Simulation summary

* RbTlSiSeS2 (space group C2/m, monoclinic): r2SCAN+rVV10 EFG tensor eigenvalue Vzz for Rb 2.39 ×10²¹ V/m², η of the EFG at Rb 0.16, modulus of the rubidium nuclear quadrupole coupling e²Qq/h 7.73 MHz, frequency of the uppermost Rb NQR line 3.88 MHz, EFG tensor eigenvalue Vzz for Tl -7.94 ×10²¹ V/m², η of the EFG at Tl 0.46
* LiCoGa5 (space group P4/mmm): r2SCAN meta-GGA EFG tensor eigenvalue Vzz for Li -0.01 ×10²¹ V/m², EFG tensor eigenvalue Vzz for Co 1.23 ×10²¹ V/m², η of the EFG at Co 0.00, modulus of the cobalt nuclear quadrupole coupling e²Qq/h 12.5 MHz, frequency of the uppermost Co NQR line 2.69 MHz
* PbGaTeO6 (space group P-31c, trigonal): r2SCAN meta-GGA EFG tensor eigenvalue Vzz for Te 4.01 ×10²¹ V/m², η of the EFG at Te 0.00, EFG tensor eigenvalue Vzz for O -11.3 ×10²¹ V/m², η of the EFG at O 0.81, modulus of the oxygen nuclear quadrupole coupling e²Qq/h 6.99 MHz, frequency of the uppermost O NQR line 1.91 MHz
* LaCu2Sn2 (space group P4/nmm, tetragonal): r2SCAN meta-GGA EFG tensor eigenvalue Vzz for La 4.07 ×10²¹ V/m², η of the EFG at La 0.00, modulus of the lanthanum nuclear quadrupole coupling e²Qq/h 20.3 MHz, frequency of the uppermost La NQR line 4.35 MHz
* TlGdSe4 (space group P4/nbm): r2SCAN+rVV10 EFG tensor eigenvalue Vzz for Tl -4.39 ×10²¹ V/m², η of the EFG at Tl 0.00, EFG tensor eigenvalue Vzz for Gd 3.16 ×10²¹ V/m², η of the EFG at Gd 0.00, modulus of the gadolinium nuclear quadrupole coupling e²Qq/h 97.0 MHz, frequency of the uppermost Gd NQR line 48.5 MHz
* PBr3 (space group Pnma, orthorhombic): r2SCAN+rVV10 EFG tensor eigenvalue Vzz for P -9.12 ×10²¹ V/m², η of the EFG at P 0.00
* RbSrUBr6 (space group P-31c, trigonal): r2SCAN+U EFG tensor eigenvalue Vzz for Rb 0.24 ×10²¹ V/m², η of the EFG at Rb 0.00, modulus of the rubidium nuclear quadrupole coupling e²Qq/h 0.766 MHz, frequency of the uppermost Rb NQR line 0.383 MHz, EFG tensor eigenvalue Vzz for Sr 1.02 ×10²¹ V/m², η of the EFG at Sr 0.00
* Eu2Ir2GeC (space group Immm): r2SCAN meta-GGA EFG tensor eigenvalue Vzz for Eu -10.3 ×10²¹ V/m², η of the EFG at Eu 0.60, modulus of the europium nuclear quadrupole coupling e²Qq/h 224 MHz, frequency of the uppermost Eu NQR line 63.4 MHz, EFG tensor eigenvalue Vzz for Ge 14.8 ×10²¹ V/m², η of the EFG at Ge 0.97